First-principles data

According to B2GP-PLYP-D3(BJ)//ωB97X-D3(BJ), the process e⁻ + C2F5CN → C2F5 + CN⁻ (dissociative attachment, gas phase) (parent molecule: pentafluoropropionitrile) (remark: not checked against measurements) has a thermochemical threshold energy at 0 K of 0.83 eV.

According to harmonic transition-state theory on rev-vdW-DF2, the reaction TaCp(NH)(CO)2* → TaCp(NH)(CO)* + CO* on N-terminated ε-TaN(10-11) (remark: this method missed its lab check on barriers) has a log10 of the forward rate constant in s⁻¹ (200 °C) of 8.8, a log10 of the forward rate constant in s⁻¹ (300 °C) of 9.4, a log10 of the forward rate constant in s⁻¹ (400 °C) of 9.9 and a log10 of the backward rate constant in s⁻¹ (300 °C, per site at unit coverages) of 8.2.

According to r²SCAN-D4//ωB97X-D3(BJ), the DEA reaction of an isolated Cu(OH) molecule yielding Cu⁻ and neutral OH (remark: not checked against measurements) has a thermochemical threshold energy at 0 K of 1.91 eV.

According to r²SCAN+rVV10, a shorted capacitor of tetragonal (P4mm) KNbO3 (001) between VN(001) electrodes (17 cation planes thick, ending in NbO2, rock-salt VN strained to fit the film, abrupt single-domain model) (remark: not checked against measurements; sensitive to the k-mesh; carriers spilled into the film in r2SCAN+rVV10, so barriers and fields reflect a pinned band edge, not the interface) has an out-of-plane electric field in the film (negative if it opposes the polarization) of -0.1 MV/cm.